Computed values

| compound | space group | case | measured | method | remark | result |
|---|---|---|---|---|---|---|
| Li₂AuSn | F4̄3m, No. 216 | (110) slab, 6.8 Å thick | - | PET-OMat-S (machine-learned potential) | - | specific surface energy 0.64 J m-2 |
| dizirconium silicide | I4/mcm, No. 140 | substitutional Ta on the Zr site (Ta(Zr)), 25% Ta doping | - | PBEsol+SOC | - | density of states N(E) averaged over approximately E_F ± 0.4 eV 0.464 states/eV per atom |
| NiAg₃In₈ | P422, No. 89 | - | - | LDA | doubtful: it includes the strain energy of another functional's geometry | E_form -0.01 eV per atom |
| NbAsP | C2/m, No. 12 | - | - | PBEsol | - | cell volume per atom 16.5 Å³ per atom |
| HfRu2IrO8 | Immm | N substituting for O (next to 1 Hf and 2 Ru), 1 in 16 | - | r2SCAN | - | density of states N(E) averaged over approximately E_F ± 0.4 eV 0.546 states/eV per atom |
| gallium selenide | - | two-dimensional structure | - | HSE06+D3(BJ) | - | ionization potential (IP) 6.06 eV |
| Pt2GeSi | - | (100) film, about 7 Å thick (on the ordered crystal's own axes), with Ti for the outermost Ge | - | PBEsol | - | work function φ 4.35 eV |
| FePSe₃ | R3̄, No. 148 | - | - | PBE+D3(BJ) | doubtful | E_form -0.17 eV per atom |
| TiNbO₄ | Cmmm, No. 65 | (100) slab, 6.6 Å thick | - | PBEsol | - | average nearest-neighbor distance ⟨d_NN⟩ 1.896 angstrom; vertical distance between the film's topmost and bottommost nuclei 6.220 angstrom; closest atom–atom distance 1.808 angstrom |
| ordered MgSn₀.₅Si₀.₅N₂ | C2, No. 5 | substitutional Ga on the Si site (Ga(Si)), sublattice concentration 1/4 | - | PBEsol | - | ΔE_sub 4.02 eV |
| PbGeO₂ | Pc, No. 7 | two-dimensional structure, 1 layer thick | - | HSE06@PBE | - | ionization potential (IP) 5.33 eV |
| CZTS | I4̄2m, No. 121 | substitutional Ga on the Zn site (Ga(Zn)), sublattice concentration 1/4 | - | PET-OMAD-S+D3(BJ) (machine-learned potential) | - | ΔE_sub 0.45 eV |
| epsilon-Cu3Sn | Pmmn | (100) surface, 4.3 Å film | - | r2SCAN | - | work function φ 4.59 eV |
| W₂Mo | I4/mmm, No. 139 | (001) slab, 14.2 Å thick | - | PBEsol | - | specific surface energy 4.38 J m-2 |
| RbLi₂H₃ | P3̄m1, No. 164 | substitutional Zn on the Li site (Zn(Li)), sublattice concentration 1/8 | - | PBEsol | doubtful: it includes the strain energy of another functional's geometry | ΔE_sub 1.89 eV |
| copper germanium selenide | Cc, No. 9 | (010) slab, 11.8 Å thick | - | PBEsol | - | specific surface energy 0.43 J m-2 |
| HfMo₂Si₆ | C222, No. 21 | (001) slab, 6.5 Å thick | - | r2SCAN | - | average nearest-neighbor distance ⟨d_NN⟩ 2.522 angstrom; vertical distance between the film's topmost and bottommost nuclei 4.460 angstrom; closest atom–atom distance 2.467 angstrom |
| In₃Ga₃As₅Sb | Pm, No. 6 | - | - | LDA | doubtful: it includes the strain energy of another functional's geometry | E_form -0.18 eV per atom |
| ordered NaTa₀.₅Nb₀.₅O₃ | R3, No. 146 | - | - | PBEsol | - | effective mass of electrons 0.61 m_e |
| ordered InSb₀.₂₅As₀.₇₅ | P4̄3m, No. 215 | neutral Sb vacancy defect (Vac(Sb)), 32 atoms per supercell | - | PBE | doubtful: the moment doesn't fit the electron count, so bands are partly filled on this k-mesh | total magnetic moment per cell 0.502 μ_B; largest local spin magnetic moment μ_spin 0.057 μ_B |
| β-Si3N4 | P63/m | (0001) surface, 7.3 Å film | bulk Si3N4 (amorphous): band gap 5.0 eV (stoichiometric) | HSE06 | - | computed VBM–CBM gap 3.13 eV |
| GeSiO4 | P21 | F substituting for O (site 1 of 4), 1 in 16 | - | PBEsol | - | total magnetic moment per cell 1 μ_B; largest local spin magnetic moment μ_spin 0.219 μ_B |
| TiWCN | P3m1, No. 156 | - | - | LDA | - | cell volume per atom 9.8 Å³ per atom |
| wurtzite InN | P63mc | (11-20) surface, 3.6 Å film | InN (P63mc): electron affinity 5.8 eV (approximate) | PBE | - | electron affinity χ 4.38 eV |